Relaxed structures from a DFT study of In on Al's site at the perfect basal screw dislocation in AlN (P63mc)

They can include metastable forms and reference structures, such as a clean host or a free molecule. Learned potentials proposed many of the starting structures, and made any amorphous part.

The defect in the dipole's cell (Al287InN288, charge +2, net moment 2 μB), relaxed in r2SCAN:
576
Lattice="16.2484 -14.9327 1.5532 16.1962 14.9327 -1.5536 0 0 12.4276" pbc="T T T"
N 22.728 7.19 -0.65
Al 10.132 7.767 -0.605
Al 20.93 7.777 -0.469
N 20.936 9.672 -0.451
Al 11.935 10.243 -0.459
N 20.947 4.698 -0.353
Al 11.946 5.287 -0.387
N 11.927 7.182 -0.442
N 17.329 7.179 -0.361
Al 15.535 7.768 -0.359
N 15.535 9.662 -0.364
Al 17.329 10.253 -0.356
N 15.542 4.688 -0.274
Al 17.334 5.284 -0.28
N 17.324 12.149 -0.291
Al 15.534 12.736 -0.271
N 11.929 2.192 -0.157
Al 20.918 2.805 -0.202
N 17.323 2.195 -0.1
Al 15.534 2.792 -0.119
N 15.556 -0.297 0.13
Al 17.342 0.296 0.109
Al 29.089 2.794 0.149
N 20.939 -0.312 0.195
Al 11.961 0.291 0.169
Al 22.702 0.275 0.236
N 25.593 2.038 0.248
N 3.778 2.199 0.176
N 17.348 -2.785 0.296
Al 15.557 -2.195 0.272
N 11.96 -2.788 0.364
Al 20.943 -2.213 0.388
N 10.196 -0.3 0.36
Al 10.175 -2.194 0.514
Al 7.434 2.789 0.5
N 10.163 -5.255 0.626
Al 22.754 -4.678 0.624
N 22.745 -2.772 0.594
N 7.443 4.683 0.574
Al 25.467 5.318 0.601
N 26.383 -5.262 0.924
Al 6.533 -4.67 0.938
Al 9.224 5.277 0.945
N 9.215 7.175 0.932
Al 23.644 7.769 0.885
N 6.521 -2.769 0.965
Al 26.394 -2.215 1.023
N 23.679 4.833 1.005
N 20.026 7.185 1.102
Al 12.838 7.768 1.119
N 12.837 9.664 1.102
Al 20.022 10.259 1.117
N 28.178 -2.786 1.184
Al 4.727 -2.199 1.173
N 26.41 -0.28 1.173
N 9.179 2.18 1.232
N 12.848 4.689 1.193
Al 20.028 5.291 1.199
N 14.631 7.179 1.195
Al 18.228 7.771 1.183
N 18.231 9.665 1.189
Al 14.635 10.249 1.189
Al 6.476 0.322 1.302
In 23.683 2.724 1.349
N 18.239 4.691 1.281
Al 14.642 5.283 1.261
N 14.63 12.146 1.265
Al 18.224 12.739 1.271
N 4.718 -0.301 1.371
N 31.779 -0.298 1.424
Al 28.2 0.287 1.371
N 14.627 2.195 1.449
N 20.022 2.196 1.407
Al 12.846 2.797 1.381
Al 18.224 2.793 1.428
Al 1.121 0.299 1.453
N 14.666 -12.741 1.654
Al 18.244 -12.136 1.689
N 12.871 -0.299 1.737
N 18.248 -0.297 1.687
Al 14.653 0.295 1.665
Al 20.032 0.296 1.712
N 28.183 2.186 1.694
N 18.259 -10.238 1.833
Al 14.672 -9.65 1.842
N 14.657 -2.787 1.841
Al 18.248 -2.199 1.842
Al 4.68 2.807 1.771
N 12.877 -10.247 1.903
Al 20.048 -9.641 1.922
N 14.656 -7.755 1.912
Al 18.252 -7.166 1.928
N 18.253 -5.272 1.922
Al 14.66 -4.682 1.918
N 20.038 -2.797 1.938
Al 12.868 -2.195 1.89
Al 9.214 0.267 1.912
N 6.44 2.177 1.926
Al 26.453 2.82 1.894
N 20.049 -7.748 2.014
Al 12.865 -7.162 1.984
N 12.863 -5.27 2.001
Al 20.047 -4.691 1.994
N 23.696 -0.264 1.972
N 9.235 -2.768 2.11
N 26.389 4.685 2.097
Al 6.504 5.272 2.116
N 9.257 -7.73 2.167
Al 23.668 -7.167 2.231
N 23.676 -5.261 2.201
Al 9.246 -4.673 2.199
Al 23.663 -2.183 2.158
N 7.454 -5.259 2.467
Al 25.466 -4.675 2.46
N 25.455 -2.756 2.54
Al 7.448 -2.188 2.507
N 10.156 4.682 2.545
N 22.717 7.206 2.477
Al 10.131 7.768 2.5
Al 22.713 5.325 2.584
Al 20.921 7.785 2.641
Al 11.933 10.246 2.649
N 3.82 -2.78 2.726
N 7.498 -0.288 2.715
Al 11.945 5.287 2.718
N 11.926 7.182 2.664
N 17.328 7.18 2.745
Al 15.533 7.768 2.747
N 15.534 9.663 2.742
N 20.933 9.677 2.656
Al 17.328 10.254 2.75
Al 29.091 -2.199 2.769
Al 25.426 0.271 2.753
Al 10.163 2.801 2.774
N 15.539 4.689 2.831
N 20.934 4.7 2.76
Al 17.331 5.285 2.824
N 17.324 12.15 2.816
Al 15.533 12.737 2.836
N 29.091 -0.302 2.915
N 11.929 2.191 2.949
N 2.025 -0.295 2.981
Al 3.805 0.308 2.972
Al 30.878 0.292 2.994
N 22.534 2.099 3.034
N 17.317 2.196 3.004
Al 15.53 2.792 2.984
Al 20.839 2.804 2.975
N 17.348 -12.736 3.219
Al 15.564 -12.142 3.227
N 15.553 -0.297 3.236
Al 17.339 0.296 3.216
N 20.909 -0.338 3.319
Al 11.961 0.291 3.275
N 3.778 2.199 3.283
N 25.366 2.197 3.347
Al 29.085 2.798 3.274
N 15.565 -10.245 3.381
Al 17.358 -9.649 3.394
N 17.347 -2.787 3.402
Al 15.556 -2.195 3.379
Al 22.669 0.258 3.443
N 20.959 -10.229 3.475
Al 11.986 -9.637 3.487
N 17.352 -7.755 3.473
N 11.956 -7.748 3.547
Al 15.559 -7.164 3.467
N 15.557 -5.271 3.472
Al 17.352 -4.683 3.467
N 11.96 -2.789 3.471
Al 20.932 -2.223 3.5
N 10.196 -0.3 3.466
Al 20.957 -7.167 3.585
N 20.963 -5.268 3.567
Al 11.962 -4.683 3.564
Al 10.175 -2.194 3.62
Al 7.434 2.789 3.606
Al 10.164 -7.152 3.713
N 10.163 -5.256 3.739
Al 22.753 -4.674 3.73
N 22.741 -2.768 3.701
N 7.443 4.682 3.68
Al 25.436 5.28 3.71
N 22.754 -7.762 3.758
N 26.381 -5.263 4.027
Al 6.531 -4.669 4.044
N 9.215 7.174 4.037
Al 23.641 7.786 3.998
N 6.521 -2.768 4.072
Al 26.395 -2.191 4.146
N 23.656 4.672 4.11
Al 9.224 5.276 4.051
N 20.02 7.189 4.211
Al 12.838 7.767 4.225
N 12.838 9.66 4.207
Al 20.022 10.258 4.226
N 28.178 -2.791 4.291
Al 4.727 -2.199 4.28
N 26.407 -0.296 4.286
N 9.179 2.179 4.339
Al 23.617 2.773 4.335
N 12.847 4.689 4.3
Al 20.014 5.299 4.311
N 14.631 7.178 4.301
Al 18.223 7.773 4.291
N 18.229 9.667 4.296
Al 14.634 10.249 4.295
Al 6.476 0.322 4.408
N 18.227 4.695 4.389
Al 14.641 5.283 4.368
N 14.631 12.145 4.372
Al 18.225 12.739 4.377
N 4.719 -0.301 4.478
N 31.779 -0.298 4.529
Al 28.178 0.289 4.482
N 19.951 2.188 4.544
Al 12.844 2.796 4.488
Al 18.187 2.796 4.55
Al 1.121 0.299 4.559
N 14.625 2.195 4.556
N 14.661 -12.74 4.763
Al 18.244 -12.136 4.797
N 12.87 -0.3 4.844
N 18.229 -0.306 4.801
Al 14.651 0.295 4.772
Al 20.005 0.294 4.822
N 28.139 2.193 4.792
N 18.259 -10.238 4.94
N 14.656 -2.787 4.948
Al 4.68 2.806 4.878
N 12.878 -10.244 5.012
Al 14.673 -9.648 4.951
Al 20.048 -9.642 5.028
N 14.657 -7.754 5.02
Al 18.251 -7.166 5.035
N 18.252 -5.272 5.03
Al 14.66 -4.682 5.026
Al 12.867 -2.196 4.997
Al 18.242 -2.203 4.952
Al 9.214 0.266 5.019
N 6.441 2.177 5.033
Al 26.374 2.808 4.959
N 20.049 -7.749 5.12
Al 12.867 -7.161 5.094
N 12.864 -5.27 5.11
Al 20.046 -4.691 5.106
N 20.034 -2.797 5.055
N 23.708 -0.297 5.086
N 9.235 -2.765 5.217
N 26.378 4.685 5.206
Al 6.505 5.27 5.222
N 9.235 -7.756 5.275
Al 23.667 -7.168 5.336
N 23.674 -5.264 5.306
Al 9.246 -4.668 5.308
Al 23.668 -2.198 5.275
N 7.454 -5.25 5.577
Al 25.467 -4.679 5.567
Al 7.447 -2.188 5.615
N 22.724 7.178 5.572
Al 10.133 7.764 5.607
N 25.456 -2.775 5.651
N 10.155 4.682 5.652
Al 22.717 5.283 5.673
Al 20.928 7.775 5.746
N 3.82 -2.78 5.834
N 7.498 -0.288 5.822
Al 11.946 5.285 5.826
N 11.928 7.179 5.771
N 15.534 9.662 5.848
N 20.936 9.671 5.762
Al 11.935 10.242 5.754
Al 29.09 -2.199 5.872
Al 25.435 0.266 5.854
N 22.629 2.168 5.939
Al 10.163 2.801 5.881
N 15.535 4.689 5.939
N 20.926 4.7 5.861
Al 17.326 5.288 5.934
N 17.326 7.181 5.854
Al 15.532 7.768 5.855
Al 17.328 10.254 5.857
N 17.326 12.149 5.922
Al 15.535 12.737 5.94
N 29.092 -0.301 6.016
Al 20.876 2.8 6.04
N 2.026 -0.295 6.087
Al 3.805 0.308 6.078
Al 30.876 0.293 6.098
N 11.929 2.192 6.057
N 17.299 2.194 6.123
Al 15.52 2.793 6.097
N 17.347 -12.736 6.326
Al 15.562 -12.141 6.336
N 15.547 -0.299 6.346
Al 17.33 0.296 6.327
N 20.931 -0.312 6.418
Al 11.961 0.291 6.383
N 3.779 2.199 6.39
Al 29.063 2.794 6.366
N 15.566 -10.245 6.488
Al 17.358 -9.648 6.502
N 17.344 -2.788 6.513
Al 15.553 -2.196 6.488
Al 22.69 0.312 6.51
N 25.378 2.192 6.48
N 20.959 -10.23 6.581
Al 11.971 -9.643 6.593
N 17.352 -7.755 6.581
Al 15.559 -7.165 6.575
N 15.556 -5.272 6.58
Al 17.351 -4.683 6.576
N 11.958 -2.791 6.578
Al 20.942 -2.21 6.606
N 10.196 -0.3 6.574
N 11.952 -7.75 6.651
Al 20.957 -7.17 6.692
N 20.961 -5.273 6.675
Al 11.959 -4.686 6.671
Al 10.174 -2.193 6.728
Al 7.434 2.789 6.714
Al 10.157 -7.164 6.815
N 10.16 -5.264 6.843
Al 22.752 -4.68 6.836
N 22.739 -2.779 6.811
N 7.442 4.683 6.788
Al 25.443 5.28 6.815
N 22.754 -7.764 6.864
N 26.384 -5.27 7.133
N 9.216 7.172 7.145
Al 23.641 7.772 7.097
Al 6.53 -4.665 7.153
N 6.52 -2.766 7.18
Al 26.397 -2.201 7.246
N 23.663 4.687 7.209
Al 9.224 5.275 7.159
Al 23.648 2.792 7.32
N 20.023 7.187 7.317
Al 12.839 7.765 7.332
N 12.841 9.657 7.314
Al 20.023 10.255 7.333
N 28.182 -2.796 7.397
Al 4.726 -2.197 7.388
N 26.419 -0.308 7.386
N 9.179 2.18 7.446
N 12.847 4.689 7.408
Al 20.017 5.295 7.413
N 14.632 7.178 7.41
Al 18.226 7.772 7.399
N 18.23 9.666 7.403
Al 14.636 10.247 7.402
Al 6.476 0.322 7.516
N 18.229 4.694 7.495
Al 14.641 5.283 7.477
N 14.637 12.142 7.478
Al 18.225 12.738 7.484
N 4.718 -0.3 7.585
N 31.782 -0.298 7.632
Al 28.185 0.283 7.584
N 19.98 2.193 7.627
Al 12.842 2.797 7.598
Al 18.203 2.795 7.648
Al 1.123 0.299 7.664
N 14.622 2.195 7.668
N 14.65 -12.738 7.865
Al 18.245 -12.136 7.902
N 18.238 -0.301 7.904
Al 14.649 0.295 7.881
Al 20.016 0.301 7.922
N 28.149 2.186 7.901
N 18.259 -10.239 8.047
N 12.868 -0.301 7.952
Al 4.68 2.806 7.985
N 12.872 -10.246 8.116
Al 14.667 -9.651 8.056
Al 20.048 -9.643 8.135
N 14.655 -7.756 8.126
Al 18.252 -7.165 8.143
N 18.253 -5.271 8.137
Al 14.658 -4.683 8.133
N 14.654 -2.788 8.057
Al 12.866 -2.197 8.105
Al 18.245 -2.2 8.057
Al 9.214 0.268 8.126
N 6.441 2.177 8.14
Al 26.382 2.8 8.052
N 20.048 -7.751 8.228
Al 12.863 -7.164 8.199
N 12.862 -5.271 8.216
Al 20.047 -4.687 8.21
N 20.037 -2.791 8.158
N 23.719 -0.299 8.174
N 9.234 -2.769 8.323
N 26.38 4.68 8.315
Al 6.505 5.271 8.33
N 9.239 -7.756 8.384
Al 23.668 -7.173 8.442
N 23.675 -5.272 8.411
Al 9.245 -4.675 8.412
Al 23.67 -2.2 8.372
N 7.453 -5.258 8.68
Al 25.467 -4.687 8.67
Al 7.448 -2.187 8.722
N 22.727 7.178 8.676
Al 10.133 7.764 8.714
N 25.456 -2.784 8.754
N 10.156 4.682 8.76
Al 22.722 5.283 8.767
N 3.821 -2.782 8.941
N 7.498 -0.288 8.929
Al 25.446 0.257 8.935
Al 11.946 5.286 8.934
N 11.928 7.181 8.879
Al 20.93 7.772 8.852
N 20.937 9.669 8.869
Al 11.939 10.237 8.86
Al 29.097 -2.205 8.975
N 22.653 2.171 8.965
Al 10.162 2.802 8.99
N 15.539 4.689 9.047
N 20.933 4.703 8.965
Al 17.331 5.286 9.041
N 17.328 7.18 8.961
Al 15.534 7.767 8.962
N 15.535 9.662 8.956
Al 17.329 10.253 8.965
N 17.326 12.149 9.03
Al 15.535 12.735 9.048
N 29.105 -0.308 9.117
Al 20.897 2.805 9.123
N 2.025 -0.296 9.194
Al 3.805 0.308 9.185
Al 30.885 0.292 9.201
N 11.928 2.192 9.166
N 17.314 2.195 9.226
Al 15.529 2.792 9.203
N 17.348 -12.736 9.429
Al 15.563 -12.141 9.434
Al 17.336 0.297 9.431
N 15.552 -0.298 9.452
N 20.941 -0.308 9.519
Al 11.96 0.291 9.49
N 3.778 2.199 9.497
Al 29.086 2.792 9.458
N 15.564 -10.244 9.593
Al 17.357 -9.648 9.608
N 17.346 -2.786 9.618
Al 15.555 -2.196 9.594
Al 22.698 0.318 9.585
N 25.403 2.181 9.6
N 20.959 -10.23 9.689
Al 11.972 -9.646 9.698
N 17.352 -7.754 9.687
Al 15.558 -7.165 9.68
N 15.557 -5.272 9.687
Al 17.351 -4.682 9.682
N 11.958 -2.792 9.686
Al 20.946 -2.209 9.708
N 10.196 -0.301 9.681
N 11.952 -7.752 9.759
Al 20.956 -7.17 9.798
N 20.96 -5.274 9.78
Al 11.959 -4.687 9.778
Al 10.174 -2.194 9.834
Al 7.434 2.789 9.821
Al 10.158 -7.164 9.922
N 10.16 -5.265 9.95
Al 22.751 -4.686 9.938
N 22.739 -2.788 9.908
N 7.443 4.683 9.895
Al 25.446 5.275 9.919
N 22.754 -7.762 9.973
N 26.385 -5.269 10.241
Al 23.644 7.776 10.2
Al 6.531 -4.668 10.258
N 6.52 -2.768 10.286
Al 26.407 -2.22 10.336
N 23.665 4.688 10.307
Al 9.224 5.277 10.266
N 9.216 7.176 10.253
Al 23.665 2.798 10.355
N 20.025 7.184 10.424
Al 12.839 7.766 10.441
N 12.839 9.66 10.425
Al 20.024 10.256 10.439
N 28.191 -2.802 10.502
Al 4.726 -2.198 10.494
N 26.441 -0.33 10.465
N 12.848 4.689 10.515
Al 20.025 5.292 10.519
N 14.632 7.178 10.517
Al 18.228 7.771 10.505
N 18.231 9.665 10.51
Al 14.636 10.247 10.51
Al 6.475 0.322 10.623
N 9.179 2.18 10.554
N 18.237 4.693 10.603
Al 14.643 5.283 10.584
N 14.634 12.143 10.587
Al 18.225 12.738 10.592
N 4.718 -0.301 10.692
N 31.781 -0.298 10.742
Al 28.205 0.274 10.681
N 20.004 2.195 10.723
Al 12.845 2.797 10.704
Al 1.123 0.298 10.772
N 14.627 2.196 10.774
Al 18.217 2.796 10.752
N 14.666 -12.741 10.968
Al 18.244 -12.136 11.008
N 18.245 -0.299 11.008
Al 14.652 0.295 10.987
Al 20.024 0.301 11.023
N 28.199 2.175 10.995
N 12.87 -0.299 11.058
Al 4.68 2.807 11.092
Al 26.455 2.777 11.105
N 12.874 -10.247 11.222
N 18.258 -10.239 11.153
Al 14.669 -9.65 11.163
Al 20.048 -9.642 11.242
N 14.656 -7.756 11.233
Al 18.252 -7.165 11.249
N 18.254 -5.27 11.243
Al 14.659 -4.683 11.239
N 14.656 -2.788 11.163
Al 12.867 -2.196 11.211
Al 18.248 -2.199 11.162
Al 9.214 0.267 11.233
N 6.44 2.177 11.247
N 20.048 -7.75 11.335
Al 12.864 -7.165 11.304
N 12.863 -5.272 11.323
Al 20.048 -4.687 11.316
N 20.041 -2.79 11.261
N 23.728 -0.335 11.262
N 9.235 -2.766 11.429
N 26.374 4.652 11.428
Al 6.505 5.272 11.437
N 9.243 -7.76 11.495
N 23.676 -5.262 11.52
Al 9.246 -4.669 11.517
Al 23.669 -2.227 11.467
Al 23.668 -7.169 11.55
N 7.456 -5.256 11.785
Al 25.471 -4.686 11.778
Al 7.448 -2.188 11.828
N 25.465 -2.775 11.859
N 10.156 4.683 11.866
Al 22.73 5.297 11.867
N 3.821 -2.782 12.048
N 7.498 -0.288 12.036
Al 25.444 0.175 11.977
N 22.683 2.122 11.994
Al 29.095 -2.204 12.083
Al 10.163 2.802 12.095
N 29.097 -0.306 12.233
N 2.025 -0.296 12.302
Al 3.805 0.308 12.293
Al 30.883 0.291 12.312
N 17.349 -12.736 12.538
Al 15.564 -12.143 12.543
N 15.565 -10.246 12.7
Al 17.357 -9.649 12.714
N 20.959 -10.229 12.796
Al 11.976 -9.65 12.806
N 17.352 -7.755 12.793
Al 15.559 -7.165 12.787
N 15.558 -5.271 12.793
Al 17.352 -4.681 12.788
N 11.951 -7.756 12.866
Al 20.957 -7.168 12.904
N 20.964 -5.27 12.886
Al 11.962 -4.681 12.883
Al 10.164 -7.149 13.024
N 22.755 -7.761 13.079
